Simulation summary

Formula, Space group, Case, Method, Shortest P-Ru distance [Å], Shortest P-Al distance [Å], Distance of P from the nearest ideal Al site (a vacated one) [Å]
Ru2Al3, I4/mmm, "phosphorus trapped by the ruthenium vacancy, P with 4 Ru and 5 Al neighbors, one Al leaving its site to form the antisite Al_Ru", DFT (r2SCAN), 2.36, 2.67, 0.15